According to optB88-vdW//r2SCAN+rVV10, the reaction MoCl5 → MoCl4* + Cl* at a full inhibitor layer of acetylacetone (enol) (bound by Hacac + OH* → C5H7O2* + H2O; 3.3 per nm²) on amorphous HfO2 with 6.7 OH per nm² (1.19 nm² cell) (remark: not checked against measurements; one patch of a glass that a learned potential made; the top may be a constrained point on the way into the layer; the top of the way in, as none of the reaction's own was located) has a transition-state energy relative to the separated reactants of 1.22 eV and a transition-state destabilization by the inhibitor (positive if raised), inhibited minus uninhibited surface at their respective best sites of 3.58 eV.
According to r2SCAN+rVV10, the reaction Cl* + Hf(MeCp)2Me(OMe) → Me* + Hf(MeCp)2Cl(OMe) (Hf(MeCp)2Me(OMe) = methoxo(methyl)bis(methylcyclopentadienyl)hafnium) on α-cristobalite SiO2(101) with 4.9 Cl per nm² (1.63 nm² cell) (remark: not checked against measurements) has a reaction energy to the adsorbed products, relative to the separated reactants of -1.84 eV, an overall reaction energy, separated reactants to separated products of -1.28 eV and a product desorption energy of 0.57 eV.
According to rev-vdW-DF2//r2SCAN+rVV10, the reaction Mo(CO)6 → Mo(CO)5* + CO* at a full inhibitor layer of hexafluoroacetylacetone (enol) (bound by Hhfac → C5HO2F6* + ½ H2; 2.8 per nm²) on clean TiN(100) (supercell area of 1.78 nm²) (remark: not checked against measurements; from a constrained structure, not a true saddle) has a transition-state energy relative to the separated reactants of 4.95 eV and a transition-state destabilization by the inhibitor (positive if raised), inhibited minus uninhibited surface at their respective best sites of 5.52 eV.
At the transition-state theory on r2SCAN+rVV10 level, (diisopropylamino)silane adsorbed on a full inhibitor layer of aniline (bound by aniline → C6H6N* + ½ H2; 2.7 per nm²), less one molecule per cell, on clean (110) surface of tungsten (at a gas pressure of 10 Pa, in a 1.48 nm² simulation cell) (remark: not checked against measurements; with estimated vibrations) shows a log10 of the equilibrium fractional coverage of the molecular (non-dissociated) precursor state at 250 °C, ignoring its reactions of 0.0.
At the transition-state theory on rev-vdW-DF2//r2SCAN+rVV10 level, bis(ethylcyclopentadienyl)ruthenium adsorbed on a full inhibitor layer of benzenethiol (bound by PhSH → C6H5S* + ½ H2; 1.9 per nm²), less one molecule per cell, on clean (0001) surface of ruthenium (supercell area of 1.57 nm²) (remark: not checked against measurements; the inhibitors move aside, over an unknown barrier; with estimated vibrations) shows an Arrhenius E_a for molecular desorption at 250 °C of 2.07 eV, a log10[k_des,mol (s⁻¹)] at 150 °C of -6.2, a log10[k_des,mol (s⁻¹)] at 250 °C of -1.4 and a log10[k_des,mol (s⁻¹)] at 350 °C of 1.7.